We ran DFT-r2SCAN on Sc2ZrCd2B4 [P-3m1, trigonal] and found that its average surface energy γ_avg of the Wulff particle is 1.34 J/m2, its area fraction of the dominant facet family in the Wulff shape is 44 %, its equilibrium morphology flatness is 2.17, its elongation of the equilibrium crystal shape is 1, its sphericity Ψ of the equilibrium particle shape is 0.85 and its formation energy of a 5 nm nanoparticle is -0.540 eV atom⁻¹.
We ran DFT-r2SCAN on YBO3 [R-3c, rhombohedral] and found that its average surface energy γ_avg of the Wulff particle is 1.00 J/m2, its equilibrium morphology flatness is 1.24, its elongation of the equilibrium crystal shape is 1 and its formation energy of a 5 nm nanoparticle is -3.245 eV atom⁻¹.
When Fe3Hg [P4_2/mcm, tetragonal] is calculated with DFT-r2SCAN, the average surface energy γ_avg of the Wulff particle is 0.89 J/m2, the area fraction of the dominant facet family in the Wulff shape is 68 %, the equilibrium morphology flatness is 1, the elongation of the equilibrium crystal shape is 1.57, the sphericity Ψ of the equilibrium particle shape is 0.86 and the formation energy of a 5 nm nanoparticle is 0.344 eV atom⁻¹.
When LiSr4B3N6 [Im-3m, cubic] is calculated with r2SCAN+rVV10, the average surface energy γ_avg of the Wulff particle is 1.11 J/m2, the area fraction of the dominant facet family in the Wulff shape is 97 %, the equilibrium morphology flatness is 1, the elongation of the equilibrium crystal shape is 1, the sphericity Ψ of the equilibrium particle shape is 0.95 and the formation energy of a 5 nm nanoparticle is -1.197 eV atom⁻¹.